First-principles data

The recoil ejection of TiCl from the surface of initially bare TiN(100), with N replaced by 3 Cl at 1.4 per nm² (whole TiCl group kicked away from the surface along its normal, ligands shared with neighbours included, 4 Ti-N and 3 Cl-Ti surface bonds, Ti 2.53 Å below the topmost atom, 0.71 nm² slab cell at 0 K) was studied in r2SCAN molecular dynamics (remark: not checked against measurements; it passes close to another atom; the threshold for a recoil of one of its atoms alone could be quite different), where its recoil energy threshold for removal of Ti as TiCl3 equals 9.51 eV.